Computed values

| formula | space group | case | method | potential energy over the perfect crystal's (at 3.92 fs) [eV] | potential energy over the perfect crystal's (at 5.26 fs) [eV] | potential energy over the perfect crystal's (at 8 fs) [eV] | potential energy over the perfect crystal's (at 10.84 fs) [eV] | potential energy over the perfect crystal's (at 16.87 fs) [eV] | potential energy over the perfect crystal's (at 25.13 fs) [eV] |
|---|---|---|---|---|---|---|---|---|---|
| cubic Si | Fd-3m | primary knock-on silicon atom, single 10.9 eV recoil event, 4 Si nearest neighbours, 144-atom supercell at 0 K, initial velocity ~3° from [-1-1-1] and 69° from the vector to one of those neighbours, aimed to miss the Si atom 4.0 Å ahead by 2.0 Å | r2SCAN molecular dynamics | 0.57 | 0.91 | 1.61 | 2.27 | 3.37 | 4.96 |